Relaxed structures from a DFT study of these cases:
- an O vacancy with added H and F near the interface of nitrided SiO2 on the polar faces of 4H-SiC
- an O vacancy near the interface of nitrided SiO2 on the polar faces of 4H-SiC

They can include metastable forms and reference structures, such as a clean host or a free molecule. Learned potentials proposed many of the starting structures, and made any amorphous part.

A periodic cell (C83FH4N13O61Si122, charge +2), relaxed in HSE06:
284
Lattice="11.0972 0 0 -0.4268 11.089 0 -0.4669 -0.38 26.8402" pbc="T T T"
C 7.993 0.696 0.556
C 2.036 2.056 0.726
C 3.291 7.287 0.698
C 0.209 7.938 0.689
C 10.136 2.932 0.816
C 6.342 6.511 0.757
N 5.011 1.372 0.947
C 1.22 5.052 0.884
N 8.378 8.781 0.908
N 5.409 9.562 0.888
N 10.548 10.964 0.918
N 7.1 3.602 0.994
N 4.199 4.279 0.996
N 9.253 5.816 1.029
N 2.453 10.244 0.962
Si 9.734 1.128 1.316
Si 5.03 7.848 1.288
Si 1.994 8.544 1.337
Si 10.05 9.281 1.302
Si 7.108 10.004 1.26
Si 1.581 0.319 1.365
Si 6.687 1.897 1.358
Si 3.763 2.584 1.373
Si 0.771 3.325 1.435
Si 8.781 4.129 1.441
Si 5.847 4.773 1.445
Si 2.95 5.512 1.433
Si 8.051 7.07 1.409
Si 4.142 10.753 1.371
Si -0.156 6.242 1.475
C 9.687 1.128 3.226
C 4.995 7.767 3.207
C 1.992 8.492 3.24
C 10.128 9.233 3.223
C 7.132 10.024 3.194
C 1.58 0.375 3.262
C 6.713 1.851 3.255
C 3.714 2.587 3.273
C 0.749 3.328 3.308
C 8.835 4.081 3.313
C 5.858 4.823 3.317
C 2.884 5.559 3.307
C -0.117 6.281 3.332
C 7.982 7.05 3.29
C 4.142 10.729 3.261
Si 8.841 10.482 3.844
Si 6.278 0.134 3.873
Si 3.287 0.865 3.891
Si 0.301 1.6 3.887
Si 8.41 2.347 3.889
Si 5.426 3.083 3.897
Si 2.455 3.824 3.915
Si 10.55 4.554 3.925
Si 7.561 5.322 3.921
Si 4.583 6.058 3.904
Si 1.592 6.782 3.907
Si 9.693 7.532 3.905
Si 6.701 8.293 3.853
Si 3.71 9 3.857
Si 0.724 9.736 3.872
C 6.275 0.131 5.779
C 3.288 0.869 5.794
C 0.3 1.605 5.79
C 8.413 2.345 5.789
C 5.426 3.087 5.795
C 2.445 3.829 5.809
C 10.551 4.563 5.814
C 7.561 5.316 5.809
C 4.575 6.057 5.799
C 1.588 6.787 5.804
C 9.692 7.53 5.8
C 6.695 8.276 5.766
C 3.71 8.998 5.771
C 0.728 9.738 5.78
C 8.838 10.478 5.76
Si 1.582 0.372 6.394
Si 9.69 1.109 6.388
Si 6.704 1.852 6.392
Si 3.721 2.593 6.405
Si 0.735 3.33 6.404
Si 8.837 4.074 6.4
Si 5.851 4.819 6.399
Si 2.869 5.559 6.408
Si -0.123 6.297 6.403
Si 7.979 7.046 6.398
Si 4.995 7.78 6.395
Si 2.007 8.512 6.403
Si 10.118 9.255 6.396
Si 7.128 9.992 6.384
Si 4.14 10.722 6.391
C 1.583 0.375 8.297
C 9.69 1.109 8.288
C 6.701 1.856 8.287
C 3.719 2.597 8.308
C 0.734 3.333 8.307
C 8.833 4.077 8.292
C 5.846 4.819 8.294
C 2.863 5.557 8.309
C -0.125 6.298 8.299
C 7.98 7.043 8.298
C 4.991 7.774 8.294
C 2.001 8.513 8.311
C 10.12 9.257 8.299
C 7.124 9.989 8.286
C 4.136 10.72 8.299
Si -0.119 -0.112 8.917
Si 7.978 0.623 8.9
Si 4.999 1.355 8.902
Si 2.013 2.091 8.907
Si 10.11 2.838 8.88
Si 7.122 3.584 8.898
Si 4.147 4.327 8.914
Si 1.152 5.071 8.907
Si 9.265 5.807 8.903
Si 6.271 6.545 8.911
Si 3.286 7.286 8.917
Si 0.291 8.02 8.929
Si 8.41 8.771 8.911
Si 5.419 9.491 8.915
Si 2.428 10.234 8.93
C -0.113 -0.101 10.831
C 7.972 0.625 10.799
C 5.001 1.347 10.805
C 2.015 2.093 10.828
C 10.104 2.836 10.777
C 7.12 3.586 10.793
C 4.15 4.332 10.833
C 1.15 5.069 10.827
C 9.269 5.806 10.804
C 6.273 6.545 10.814
C 3.278 7.289 10.829
C 0.277 8.017 10.848
C 8.412 8.782 10.811
C 5.408 9.48 10.823
C 2.418 10.229 10.853
Si 0.702 3.326 11.316
Si 9.677 1.115 11.388
Si 6.704 1.866 11.413
Si 3.745 2.584 11.376
Si 8.829 4.077 11.367
Si 5.873 4.827 11.441
Si 2.865 5.577 11.404
Si 7.989 7.053 11.394
Si 7.111 9.991 11.42
Si 4.136 10.714 11.434
Si 1.584 0.373 11.482
Si -0.14 6.293 11.464
Si 4.988 7.754 11.457
Si 1.978 8.497 11.464
Si 10.109 9.276 11.455
C 0.83 3.346 13.225
C 8.843 4.059 13.242
C 9.673 1.138 13.274
C 6.699 1.869 13.292
C 3.792 2.588 13.318
C 8.003 7.065 13.256
C 7.093 9.998 13.312
C 4.128 10.711 13.322
C 5.919 4.838 13.361
C 2.883 5.577 13.381
C -0.143 6.28 13.436
C 4.969 7.73 13.376
C 1.966 8.47 13.351
C 10.105 9.323 13.37
C 1.598 0.388 13.498
Si 2.543 3.835 13.515
Si 0.248 1.615 13.846
Si 10.505 4.522 13.845
Si 6.255 0.152 13.918
Si 8.399 2.365 13.912
Si 7.657 5.356 13.879
Si 6.694 8.248 13.916
Si 3.683 8.98 13.911
Si 8.764 10.535 13.924
Si 3.351 0.878 13.995
Si 5.506 3.132 13.984
Si 4.613 5.993 14.042
Si 9.65 7.615 13.954
Si 1.562 6.747 14.088
Si 0.716 9.703 14.068
C 0.257 3.191 14.818
H 8.44 2.422 15.388
H 6.702 8.162 15.38
O 8.023 5.432 15.477
O 3.487 8.939 15.529
O 8.539 10.784 15.538
O 3.657 1.043 15.595
H 1.011 3.399 15.582
N 6.257 0.34 15.65
N 5.45 3.099 15.727
O 4.561 5.647 15.657
N 9.496 7.792 15.658
N 1.65 6.782 15.848
N 0.746 9.406 15.797
Si 5.099 1.472 16.286
Si 2.147 8.432 16.294
Si 9.005 6.322 16.42
Si 7.641 -0.192 16.498
O 10.396 5.445 16.629
Si 5.051 4.489 16.726
Si -0.616 8.783 16.696
F 6.995 9.438 17.045
Si 0.622 6.259 17.185
O 6.148 5.188 17.679
O 8.234 6.741 17.734
O 0.025 7.679 17.698
O 7.797 0.785 17.75
O 3.949 3.902 17.791
O 2.593 8.42 17.812
O 9.804 9.729 17.804
O 4.928 1.509 17.886
Si 6.897 6.337 18.547
O 1.16 5.653 18.597
O 0.31 0.67 18.81
Si 4.023 2.576 18.752
O 5.973 7.638 18.769
O 2.544 1.976 18.935
Si 10.038 10.501 19.216
Si 7.609 0.38 19.323
Si 2.475 8.849 19.362
O 2.088 10.416 19.353
O 6.022 10.336 19.451
Si 1.746 0.739 19.566
O 9.022 -0.228 19.757
Si 5.543 8.81 19.81
O 7.478 5.752 19.917
Si 0.692 6.365 20.039
O 3.945 8.748 19.993
O 7.446 1.762 20.121
O 10.158 6.196 20.114
O 1.422 7.832 20.062
O 4.647 2.792 20.207
O -0.356 9.839 20.548
Si 8.83 5.505 20.774
O 8.962 3.884 20.908
O 1.442 0.874 21.158
O 6.203 8.408 21.214
Si 7.931 2.712 21.357
O 1.212 5.661 21.396
Si 5.139 2.619 21.744
Si 0.224 10.695 21.83
O 6.554 3.394 21.887
O 7.634 10.391 22.148
O 5.457 1.085 22.169
O 8.573 6.161 22.212
O 8.629 1.817 22.506
Si 6.628 9.198 22.543
O 3.989 3.125 22.738
O 10.536 0.07 22.761
O 1.271 9.928 22.794
Si 8.976 0.315 23.001
Si 1.306 5.774 23.006
O 5.351 9.832 23.286
O 1.846 4.363 23.536
Si 7.743 6.61 23.506
O 2.35 6.915 23.457
O 7.364 8.165 23.494
Si 5.297 0.252 23.55
O 6.411 5.708 23.678
O -0.085 6.108 23.745
O 3.735 0.222 23.869
Si 3.197 3.659 24.032
Si 2.049 10.362 24.157
O 8.615 0.003 24.564
O 4.593 7.313 24.697
O 6.144 0.888 24.797
O 4.21 4.676 24.773
Si 5.302 5.86 24.831
O 8.652 6.508 24.815
Si 2.999 7.524 24.795
O 2.574 9.057 24.924
O 1.527 0.134 25.133
O 2.66 2.538 25.07
Si 10.141 6.038 25.105
O -0.038 2.157 25.227
O 8.291 2.358 25.364
Si 7.61 0.865 25.514
O 10.002 4.463 25.493
Si 1.441 1.654 25.682
Si 9.751 2.905 25.834
O 2.543 6.717 26.137
O -0.288 7.131 26.141
O 6.114 5.861 26.223
H 0.791 4.676 26.635

A periodic cell (C83FH4N13O61Si122, charge +1, net moment 1 μB), relaxed in HSE06:
284
Lattice="11.0972 0 0 -0.4268 11.089 0 -0.4669 -0.38 26.8402" pbc="T T T"
C 7.993 0.692 0.552
C 2.035 2.05 0.722
C 3.29 7.282 0.697
C 0.208 7.934 0.686
C 10.135 2.928 0.811
C 6.341 6.505 0.754
N 5.01 1.366 0.941
C 1.218 5.048 0.877
N 8.377 8.776 0.902
N 5.408 9.556 0.883
N 10.547 10.959 0.912
N 7.099 3.597 0.987
N 4.197 4.273 0.989
N 9.251 5.812 1.023
N 2.453 10.238 0.956
Si 9.734 1.123 1.315
Si 5.03 7.843 1.288
Si 1.993 8.539 1.338
Si 10.049 9.276 1.302
Si 7.107 9.997 1.26
Si 1.581 0.313 1.365
Si 6.685 1.891 1.357
Si 3.763 2.578 1.372
Si 0.77 3.32 1.433
Si 8.78 4.124 1.439
Si 5.846 4.767 1.443
Si 2.949 5.506 1.431
Si 8.049 7.065 1.408
Si 4.141 10.747 1.371
Si -0.158 6.237 1.473
C 9.686 1.122 3.22
C 6.712 1.845 3.249
C 4.994 7.762 3.203
C 1.992 8.486 3.235
C 10.127 9.228 3.217
C 7.131 10.018 3.189
C 1.579 0.369 3.256
C 3.714 2.58 3.268
C 0.749 3.322 3.301
C 8.834 4.076 3.307
C 5.857 4.817 3.31
C 2.883 5.553 3.3
C -0.119 6.276 3.325
C 7.98 7.046 3.285
C 4.142 10.722 3.257
Si 8.839 10.476 3.843
Si 6.277 0.128 3.873
Si 3.287 0.859 3.891
Si 0.302 1.593 3.885
Si 8.409 2.341 3.887
Si 5.426 3.077 3.897
Si 2.455 3.818 3.913
Si 10.55 4.549 3.922
Si 7.559 5.316 3.919
Si 4.583 6.052 3.902
Si 1.592 6.775 3.905
Si 9.691 7.527 3.903
Si 6.699 8.288 3.855
Si 3.71 8.994 3.859
Si 0.723 9.729 3.872
C 6.275 0.124 5.775
C 3.289 0.862 5.788
C 0.3 1.597 5.781
C 8.412 2.338 5.782
C 5.429 3.079 5.789
C 2.447 3.822 5.8
C 10.55 4.556 5.804
C 7.558 5.311 5.802
C 4.576 6.052 5.791
C 1.588 6.779 5.795
C 9.689 7.525 5.792
C 6.693 8.272 5.765
C 3.71 8.991 5.767
C 0.728 9.728 5.774
C 8.836 10.47 5.752
Si 1.582 0.362 6.394
Si 9.69 1.1 6.384
Si 6.705 1.844 6.396
Si 3.723 2.587 6.406
Si 0.736 3.324 6.403
Si 8.835 4.07 6.394
Si 5.848 4.813 6.402
Si 2.872 5.551 6.407
Si -0.124 6.292 6.399
Si 7.977 7.04 6.398
Si 4.992 7.772 6.402
Si 2.008 8.501 6.406
Si 10.118 9.249 6.396
Si 7.128 9.988 6.389
Si 4.141 10.715 6.394
C 1.584 0.361 8.286
C 9.691 1.099 8.274
C 6.704 1.845 8.29
C 3.724 2.59 8.295
C 0.735 3.327 8.291
C 8.828 4.073 8.277
C 5.839 4.812 8.29
C 2.868 5.548 8.293
C -0.128 6.296 8.283
C 7.976 7.038 8.292
C 4.987 7.764 8.297
C 2.006 8.499 8.305
C 10.117 9.253 8.293
C 7.126 9.985 8.29
C 4.139 10.711 8.294
Si -0.118 -0.116 8.917
Si 7.989 0.617 8.909
Si 4.994 1.348 8.908
Si 2.021 2.079 8.902
Si 10.107 2.83 8.863
Si 7.115 3.58 8.89
Si 4.138 4.318 8.931
Si 1.159 5.074 8.898
Si 9.265 5.803 8.893
Si 6.268 6.535 8.916
Si 3.282 7.263 8.939
Si 0.292 8.017 8.925
Si 8.412 8.763 8.914
Si 5.419 9.48 8.922
Si 2.431 10.22 8.931
C 10.096 2.835 10.735
C -0.108 -0.106 10.834
C 7.995 0.624 10.825
C 4.989 1.34 10.808
C 2.024 2.075 10.787
C 7.109 3.581 10.781
C 4.139 4.318 10.84
C 1.152 5.084 10.779
C 9.265 5.808 10.79
C 6.27 6.532 10.814
C 3.27 7.248 10.849
C 0.276 8.023 10.828
C 8.414 8.773 10.81
C 5.415 9.466 10.825
C 2.427 10.209 10.837
Si 0.723 3.336 11.27
Si 8.827 4.077 11.321
Si 9.723 1.132 11.403
Si 6.686 1.856 11.373
Si 3.717 2.587 11.433
Si 5.851 4.816 11.448
Si -0.129 6.297 11.447
Si 7.982 7.043 11.397
Si 7.117 9.979 11.429
Si 4.138 10.698 11.433
Si 1.603 0.367 11.48
Si 2.838 5.521 11.494
Si 4.976 7.732 11.464
Si 1.981 8.478 11.463
Si 10.112 9.271 11.458
C 0.698 3.351 13.053
C 8.819 4.074 13.225
C 6.685 1.858 13.302
C 3.74 2.578 13.314
C 7.995 7.054 13.259
C 1.961 8.449 13.347
C 7.111 9.987 13.32
C 4.145 10.682 13.317
C 1.622 0.36 13.426
C 9.755 1.167 13.404
C 5.891 4.823 13.368
C -0.16 6.297 13.372
C 4.955 7.697 13.379
C 10.102 9.322 13.37
C 2.818 5.465 13.45
Si 8.406 2.361 13.564
Si 10.558 4.503 13.798
Si 6.257 0.116 13.917
Si 2.308 3.663 13.93
Si 7.626 5.349 13.886
Si 9.661 7.598 13.937
Si 6.682 8.226 13.915
Si 3.675 8.953 13.905
Si 8.784 10.535 13.949
Si 3.358 0.863 13.971
Si 0.466 1.758 13.96
Si 5.429 3.126 13.973
Si 4.541 5.948 14.046
Si 0.728 9.711 14.041
Si 1.545 6.707 14.079
H 10.588 4.204 15.233
C 1.428 2.678 15.341
H 6.7 8.155 15.38
O 8.031 5.42 15.479
O 3.481 8.9 15.524
N 6.277 0.338 15.645
O 3.684 0.956 15.585
O 8.539 10.759 15.566
N 5.436 3.078 15.728
O 4.564 5.639 15.678
N 9.523 7.775 15.653
N 0.75 9.426 15.784
N 1.593 6.779 15.858
Si 5.09 1.445 16.276
Si 2.129 8.419 16.287
H 1.514 2.59 16.417
Si 8.974 6.34 16.44
Si 7.635 -0.218 16.506
Si 5.039 4.471 16.725
Si -0.604 8.795 16.681
O 10.311 5.492 16.863
F 6.964 9.424 17.073
Si 0.597 6.284 17.224
O 6.137 5.162 17.696
O 8.129 6.837 17.685
O 0.058 7.741 17.725
O 7.79 0.773 17.753
O 3.948 3.889 17.806
O 2.606 8.42 17.808
O 9.793 9.744 17.788
O 4.917 1.486 17.882
Si 6.853 6.349 18.534
O 1.188 5.689 18.626
Si 4.018 2.557 18.744
O 0.278 0.691 18.822
O 5.893 7.618 18.797
O 2.528 1.979 18.932
Si 10.022 10.5 19.203
Si 7.599 0.371 19.322
Si 2.457 8.86 19.347
O 2.053 10.423 19.324
O 6.007 10.334 19.463
Si 1.723 0.745 19.556
O 9.006 -0.244 19.761
Si 5.507 8.815 19.822
O 7.488 5.776 19.89
Si 0.698 6.386 20.049
O 3.913 8.791 20.021
O 7.442 1.758 20.118
O 10.162 6.215 20.125
O 1.419 7.855 20.088
O 4.637 2.758 20.207
O -0.369 9.841 20.54
Si 8.827 5.517 20.756
O 8.95 3.894 20.894
O 1.437 0.871 21.155
O 6.177 8.412 21.225
Si 7.925 2.717 21.344
O 1.211 5.667 21.404
Si 5.134 2.607 21.739
Si 0.214 10.694 21.819
O 6.545 3.392 21.878
O 7.619 10.396 22.148
O 5.462 1.079 22.178
O 8.561 6.159 22.203
O 8.627 1.824 22.497
Si 6.618 9.2 22.547
O 3.987 3.118 22.736
O 10.526 0.069 22.754
O 1.259 9.928 22.791
Si 8.967 0.321 22.993
Si 1.303 5.775 23.008
O 5.35 9.83 23.308
O 1.843 4.362 23.537
Si 7.739 6.609 23.497
O 2.348 6.914 23.461
O 7.365 8.166 23.49
Si 5.293 0.251 23.559
O 6.404 5.711 23.672
O -0.088 6.106 23.746
O 3.728 0.222 23.865
Si 3.195 3.655 24.028
Si 2.041 10.361 24.15
O 8.608 0.008 24.556
O 4.59 7.313 24.695
O 6.137 0.891 24.805
O 4.208 4.675 24.767
Si 5.299 5.86 24.828
O 8.647 6.503 24.807
Si 2.997 7.526 24.795
O 2.57 9.058 24.918
O 1.52 0.133 25.127
O 2.658 2.534 25.066
Si 10.135 6.035 25.104
O -0.04 2.157 25.223
O 8.289 2.357 25.361
Si 7.607 0.864 25.516
O 9.998 4.46 25.488
Si 1.438 1.651 25.682
Si 9.749 2.902 25.834
O 2.541 6.717 26.135
O -0.294 7.13 26.136
O 6.112 5.859 26.217
H 0.791 4.671 26.629

A periodic cell (C83FH4N13O61Si122), relaxed in HSE06:
284
Lattice="11.0972 0 0 -0.4268 11.089 0 -0.4669 -0.38 26.8402" pbc="T T T"
C 7.991 0.701 0.563
C 2.035 2.061 0.73
C 3.29 7.292 0.704
C 0.208 7.943 0.692
C 10.134 2.937 0.82
C 6.339 6.517 0.763
N 5.009 1.377 0.949
C 1.218 5.058 0.885
N 8.376 8.786 0.909
N 5.408 9.566 0.891
N 10.547 10.969 0.919
N 7.098 3.607 0.993
N 4.197 4.284 0.995
N 9.25 5.822 1.028
N 2.453 10.248 0.963
Si 9.733 1.132 1.328
Si 5.029 7.854 1.304
Si 1.994 8.549 1.347
Si 10.048 9.286 1.312
Si 7.106 10.007 1.275
Si 1.58 0.323 1.377
Si 6.684 1.902 1.371
Si 3.763 2.588 1.384
Si 0.77 3.331 1.444
Si 2.949 5.516 1.443
Si 8.048 7.076 1.42
Si 4.141 10.758 1.385
Si 8.778 4.135 1.451
Si 5.845 4.777 1.454
Si -0.159 6.248 1.484
C 9.685 1.133 3.228
C 4.994 7.773 3.214
C 1.993 8.497 3.242
C 10.127 9.238 3.222
C 7.13 10.03 3.2
C 1.579 0.379 3.264
C 6.712 1.856 3.258
C 3.715 2.591 3.276
C 0.748 3.333 3.308
C 8.833 4.087 3.315
C 5.857 4.828 3.317
C 2.884 5.565 3.308
C -0.119 6.287 3.332
C 7.979 7.057 3.292
C 4.143 10.733 3.267
Si 6.277 0.14 3.891
Si 3.287 0.869 3.904
Si 0.301 1.604 3.897
Si 8.408 2.352 3.902
Si 5.428 3.089 3.91
Si 2.455 3.829 3.924
Si 10.549 4.56 3.933
Si 7.558 5.328 3.933
Si 4.585 6.063 3.917
Si 1.592 6.787 3.918
Si 9.69 7.538 3.915
Si 6.699 8.299 3.871
Si 3.71 9.005 3.876
Si 0.723 9.738 3.883
Si 8.839 10.486 3.857
C 6.275 0.138 5.789
C 3.289 0.873 5.795
C 0.299 1.607 5.786
C 8.412 2.35 5.791
C 5.432 3.093 5.796
C 2.447 3.834 5.805
C 10.549 4.569 5.809
C 7.557 5.325 5.81
C 4.58 6.063 5.801
C 1.588 6.791 5.804
C 9.687 7.538 5.799
C 6.694 8.284 5.776
C 3.71 9.004 5.78
C 0.726 9.736 5.779
C 8.835 10.479 5.76
Si 1.58 0.37 6.402
Si 9.689 1.109 6.397
Si 6.706 1.859 6.42
Si 3.727 2.6 6.415
Si 0.735 3.335 6.412
Si 8.832 4.084 6.409
Si 5.852 4.824 6.424
Si 2.876 5.563 6.418
Si -0.128 6.305 6.411
Si 7.978 7.051 6.42
Si 4.993 7.785 6.42
Si 2.006 8.514 6.424
Si 10.117 9.259 6.414
Si 7.128 9.999 6.409
Si 4.14 10.729 6.416
C 1.581 0.366 8.281
C 9.687 1.104 8.275
C 6.704 1.863 8.309
C 3.732 2.605 8.292
C 0.735 3.338 8.292
C 8.825 4.089 8.279
C 5.846 4.822 8.31
C 2.876 5.563 8.294
C -0.133 6.311 8.284
C 7.979 7.047 8.309
C 4.99 7.779 8.309
C 2.003 8.513 8.319
C 10.117 9.264 8.307
C 7.125 9.997 8.302
C 4.137 10.729 8.312
Si -0.12 -0.102 8.938
Si 7.985 0.631 8.936
Si 4.995 1.368 8.939
Si 2.034 2.08 8.886
Si 10.09 2.838 8.864
Si 7.129 3.593 8.935
Si 4.142 4.329 8.947
Si 1.162 5.098 8.887
Si 9.268 5.807 8.924
Si 6.27 6.547 8.94
Si 0.289 8.024 8.949
Si 8.41 8.775 8.936
Si 5.417 9.496 8.943
Si 3.284 7.28 8.952
Si 2.426 10.237 8.952
C 2.044 2.07 10.746
C 10.081 2.836 10.711
C 1.161 5.11 10.747
C -0.115 -0.09 10.844
C 7.985 0.636 10.834
C 4.989 1.369 10.833
C 7.135 3.598 10.827
C 9.272 5.805 10.818
C 6.272 6.546 10.832
C 8.412 8.783 10.827
C 5.408 9.485 10.841
C 4.144 4.332 10.853
C 3.272 7.272 10.854
C 0.274 8.022 10.856
C 2.416 10.232 10.86
Si 0.728 3.336 11.139
Si 9.703 1.151 11.446
Si 6.697 1.875 11.444
Si 8.864 4.071 11.425
Si 7.992 7.047 11.418
Si 7.115 9.999 11.447
Si 1.586 0.399 11.502
Si 3.702 2.605 11.46
Si 5.863 4.823 11.473
Si 2.839 5.543 11.486
Si -0.125 6.281 11.482
Si 4.977 7.75 11.479
Si 1.979 8.498 11.48
Si 10.113 9.286 11.474
Si 4.132 10.728 11.453
C 0.728 3.329 12.863
C 6.675 1.881 13.318
C 8.902 4.062 13.323
C 8.004 7.056 13.276
C 7.103 10.004 13.334
C 4.128 10.714 13.336
C 9.719 1.179 13.356
C 3.684 2.621 13.369
C 5.906 4.831 13.386
C 2.817 5.504 13.423
C -0.133 6.258 13.436
C 4.954 7.715 13.393
C 1.96 8.488 13.364
C 10.104 9.322 13.383
C 1.588 0.423 13.49
Si 6.25 0.157 13.924
Si 0.354 1.845 13.893
Si 8.395 2.376 13.945
Si 2.202 3.741 13.878
Si -0.383 4.389 13.88
Si 7.67 5.334 13.906
Si 6.691 8.24 13.927
Si 3.677 8.984 13.916
Si 8.789 10.566 13.943
Si 3.334 0.896 13.998
Si 5.421 3.128 13.986
Si 4.547 5.955 14.046
Si 9.672 7.59 13.95
Si 1.561 6.737 14.079
Si 0.714 9.748 14.061
C 0.722 3.308 15.176
H 8.388 2.41 15.426
H 6.698 8.167 15.392
O 7.969 5.455 15.52
O 3.483 8.938 15.54
O 3.648 0.997 15.617
O 8.538 10.754 15.57
N 6.251 0.337 15.665
N 5.418 3.09 15.749
O 4.547 5.648 15.683
N 9.501 7.789 15.665
N 0.737 9.432 15.806
N 1.626 6.802 15.86
Si 5.076 1.46 16.287
H 0.709 3.283 16.264
Si 2.13 8.444 16.284
Si 8.98 6.335 16.428
Si 7.632 -0.196 16.498
Si 5.03 4.483 16.728
O 10.351 5.459 16.701
Si -0.615 8.786 16.69
F 6.973 9.448 17.09
Si 0.604 6.268 17.175
O 6.127 5.179 17.704
O 8.207 6.775 17.746
O 0.026 7.696 17.718
O 7.794 0.78 17.762
O 3.944 3.91 17.828
O 2.584 8.452 17.813
O 9.799 9.725 17.819
O 4.91 1.496 17.9
Si 6.878 6.338 18.541
O 1.152 5.666 18.601
O 0.292 0.679 18.836
Si 4.017 2.572 18.752
O 5.945 7.632 18.795
O 2.532 1.99 18.974
Si 10.026 10.497 19.217
Si 7.605 0.376 19.323
Si 2.461 8.861 19.356
O 2.073 10.429 19.388
O 6.014 10.338 19.485
Si 1.73 0.75 19.581
O 9.014 -0.228 19.779
Si 5.523 8.812 19.82
O 7.465 5.758 19.922
Si 0.684 6.38 20.023
O 3.926 8.763 20.009
O 7.441 1.757 20.133
O 10.149 6.209 20.127
O 1.417 7.844 20.077
O 4.646 2.776 20.218
O -0.372 9.838 20.561
Si 8.818 5.512 20.766
O 8.954 3.89 20.914
O 1.42 0.883 21.179
O 6.174 8.408 21.235
Si 7.929 2.712 21.357
O 1.199 5.672 21.392
Si 5.139 2.61 21.744
Si 0.21 10.694 21.834
O 6.553 3.386 21.902
O 5.458 1.079 22.184
O 8.564 6.159 22.215
O 7.619 10.391 22.163
O 8.633 1.818 22.509
Si 6.613 9.198 22.554
O 3.993 3.118 22.747
O 10.525 0.055 22.781
O 1.264 9.931 22.802
Si 8.967 0.315 23.008
Si 1.297 5.78 22.996
O 5.347 9.833 23.317
O 1.846 4.369 23.523
Si 7.738 6.609 23.506
O 2.337 6.921 23.46
O 7.357 8.163 23.502
Si 5.294 0.255 23.567
O 6.406 5.707 23.684
O -0.09 6.106 23.748
O 3.73 0.227 23.88
Si 3.192 3.662 24.029
Si 2.042 10.367 24.161
O 8.603 0.007 24.572
O 4.585 7.316 24.68
O 6.138 0.897 24.811
O 4.202 4.682 24.772
Si 5.295 5.866 24.833
O 8.649 6.509 24.815
Si 2.992 7.528 24.796
O 2.569 9.061 24.925
O 1.521 0.14 25.136
O 2.649 2.545 25.067
Si 10.138 6.04 25.11
O -0.043 2.16 25.231
O 8.289 2.361 25.368
Si 7.605 0.87 25.529
O 9.998 4.464 25.492
Si 1.436 1.659 25.692
Si 9.747 2.907 25.845
O 2.548 6.722 26.14
O -0.291 7.137 26.14
O 6.103 5.876 26.224
H 0.791 4.682 26.637
